First-principles data

Formula  Space group  Method  Result
Ag3Bi3GeS8  R-3m  r2SCAN  energy above the convex hull 74 meV per atom; cohesive energy per atom 3.14 eV atom⁻¹; mass density 6.18 g/cc; energy of formation including the spin-orbit interaction -0.216 eV atom⁻¹
CaI4Sn  C2/m, #12  r²SCAN+rVV10  volume per atom 40.5 Å3/atom
Ba4Mn3HfO12  R-3m  r²SCAN+U  largest magnetic moment from the spin density integrated over an atomic sphere 2.57 μ_B
CrCu2Ni9  P4/mmm, #123  r2SCAN  Cr 3d contribution to N(EF) in states per eV per Cr atom 0.92; Ni 3d contribution to N(EF) in states per eV per Ni atom 0.73; Cu 3d contribution to N(EF) in states per eV per Cu atom 0.18